First-principles data

r2SCAN run on HfNb2Sn (P21/m), (010) surface, 5.4 Å film finished: vacuum work function = 3.9 eV